{"compound": "boron nitride (BN)", "space_group": "P-6m2", "system": "carriers: holes", "method": "PBEsol, with HSE06's band energies", "μp along the axis of maximum hole mobility, from full matrix elements [cm² V⁻¹ s⁻¹]": 220, "hole mobility perpendicular to the c axis in a tetragonal, trigonal or hexagonal crystal [cm² V⁻¹ s⁻¹]": 220, "hole mobility μh along the tetragonal, trigonal or hexagonal c axis [cm² V⁻¹ s⁻¹]": 6, "hole mobility weighted by the density-of-states effective mass to the power 3/2 [cm² V⁻¹ s⁻¹]": 2200, "hole transport relaxation time τh [fs]": 140, "absolute value of the Seebeck coefficient S at p = 10¹⁸ cm⁻³ (p-type, same model) [μV K⁻¹]": 670}